Ir atom inserted into amorphous ZrSiO₄, for q = +2, averaged over cells with only the lowest-energy site of each counted by r2SCAN (remark: this method missed its lab check; a learned potential made the glass) => d_NN of Ir 1.98 Å